1. polar orthorhombic hafnium(IV) oxide (space group Pca2$_1$), La–C defect pair (La$_\text{Hf}$–C$_\text{O}$), charge 0, spin 1/2, on the O site with 4 Hf at a mean 2.18 Å, about C1 symmetry, nucleus: O with 1 C at 1.41 Å and 3 Hf at 2.27 to 2.32 Å, 1.41 Å from the atom with the most spin: HSE (remark: the electron may be partly the host's own) smallest-magnitude principal value of the ¹⁷O hyperfine tensor 6.72 MHz, ¹⁷O A-tensor eigenvalue of intermediate magnitude 7.97 MHz, ¹⁷O principal hyperfine coupling constant (largest in magnitude) -59.8 MHz, core-polarisation term of the isotropic ¹⁷O HFCC 18.2 MHz
2. beta-gallium sesquioxide (space group C2/m), substitutional As on the Ga site, charge +1, spin 1/2, on the Ga site with 4 O at a mean 1.84 Å, about Cs symmetry, nucleus: O with 1 As at 1.77 Å and 2 Ga at 1.90 to 2.11 Å, 1.77 Å from the atom with the most spin, mean of 2 alike: HSE (remark: this charge is never the stable one) smallest-magnitude principal value of the ¹⁷O hyperfine tensor -41.2 MHz, ¹⁷O A-tensor eigenvalue of intermediate magnitude -42.2 MHz, ¹⁷O principal hyperfine coupling constant (largest in magnitude) -71.4 MHz, core-polarisation term of the isotropic ¹⁷O HFCC 6.50 MHz
3. sapphire (aluminum(III) oxide), substitutional Sc on the Al site, charge -1, spin 1/2, about C1 symmetry, nucleus: O with 3 Al at 1.81 to 1.95 Å and 1 Sc at 2.19 Å, 2.19 Å from the atom with the most spin, the 3rd highest in isotropic coupling's size of 3 such: HSE smallest-magnitude principal value of the ¹⁷O hyperfine tensor -4.36 MHz, ¹⁷O A-tensor eigenvalue of intermediate magnitude -4.84 MHz, ¹⁷O principal hyperfine coupling constant (largest in magnitude) -8.89 MHz, core-polarisation term of the isotropic ¹⁷O HFCC 0.44 MHz
4. zircon-type hafnium(IV) silicate, Si vacancy, charge +2, spin 2, about Cs symmetry, nucleus: O with 2 Hf at 2.08 to 2.13 Å and 1 O at 2.20 Å, with the most spin: HSE (remark: a lower, rearranged state exists; the state is in doubt) smallest-magnitude principal value of the ¹⁷O hyperfine tensor 18.7 MHz, ¹⁷O A-tensor eigenvalue of intermediate magnitude 18.8 MHz, ¹⁷O principal hyperfine coupling constant (largest in magnitude) -77.9 MHz, core-polarisation term of the isotropic ¹⁷O HFCC 27.7 MHz
5. hafnium zirconate (space group Pc), Ti–La defect pair (Ti$_\text{Hf}$–La$_\text{Zr}$), polar orthorhombic phase, Hf and Zr in alternate (001) planes, charge 0, spin 1/2, about C1 symmetry, nucleus: O with 1 O at 2.13 Å, 1 Hf at 2.14 Å, 2 Zr at 2.17 to 2.22 Å and 1 Ti at 2.59 Å, with the most spin: HSE (remark: a lower, rearranged state exists) smallest-magnitude principal value of the ¹⁷O hyperfine tensor 17.9 MHz, ¹⁷O A-tensor eigenvalue of intermediate magnitude 19.0 MHz, ¹⁷O principal hyperfine coupling constant (largest in magnitude) -241 MHz, core-polarisation term of the isotropic ¹⁷O HFCC 74.8 MHz
6. monoclinic zirconium(IV) oxide (space group P2$_1$/c), vacancy–Ti defect pair (V$_\text{O}$–Ti$_\text{Zr}$), charge -1, spin 1/2, on the O site with 3 Zr at a mean 2.09 Å, about C1 symmetry, nucleus: O with 2 Zr at 2.03 to 2.05 Å and 1 Ti at 2.06 Å, 2.06 Å from the atom with the most spin: HSE smallest-magnitude principal value of the ¹⁷O hyperfine tensor 1.60 MHz, ¹⁷O A-tensor eigenvalue of intermediate magnitude 5.99 MHz, ¹⁷O principal hyperfine coupling constant (largest in magnitude) 7.58 MHz, core-polarisation term of the isotropic ¹⁷O HFCC -0.69 MHz
7. rutile SnO2 (space group P42/mnm), Co on Sn's site, charge -1, spin 2, about D2h symmetry, nucleus: O with 3 Sn at 2.06 to 2.07 Å, 4.65 Å from the atom with the most spin, mean of 2 alike: HSE smallest-magnitude principal value of the ¹⁷O hyperfine tensor -1.13 MHz, ¹⁷O A-tensor eigenvalue of intermediate magnitude -1.18 MHz, ¹⁷O principal hyperfine coupling constant (largest in magnitude) -2.35 MHz, core-polarisation term of the isotropic ¹⁷O HFCC 0.26 MHz
8. magnesium monoxide (space group Fm-3m), Ti–N defect pair (Ti$_\text{Mg}$–N$_\text{O}$), charge -1, spin 1, about C2 symmetry, nucleus: O with 5 Mg at 2.03 to 2.14 Å and 1 Ti at 2.19 Å, 2.19 Å from the atom with the most spin, mean of 2 alike: HSE smallest-magnitude principal value of the ¹⁷O hyperfine tensor 1.84 MHz, ¹⁷O A-tensor eigenvalue of intermediate magnitude -2.13 MHz, ¹⁷O principal hyperfine coupling constant (largest in magnitude) 3.13 MHz, core-polarisation term of the isotropic ¹⁷O HFCC 0.88 MHz
9. bixbyite In2O3 (space group Ia-3), N on O's site next to a vacancy of In, charge 0, spin 1, on the In site with 6 O at a mean 2.19 Å, about C1 symmetry, nucleus: O with 1 N at 1.24 Å, 1.24 Å from the atom with the most spin: HSE smallest-magnitude principal value of the ¹⁷O hyperfine tensor 23.5 MHz, ¹⁷O A-tensor eigenvalue of intermediate magnitude -54.0 MHz, ¹⁷O principal hyperfine coupling constant (largest in magnitude) -56.6 MHz, core-polarisation term of the isotropic ¹⁷O HFCC 42.7 MHz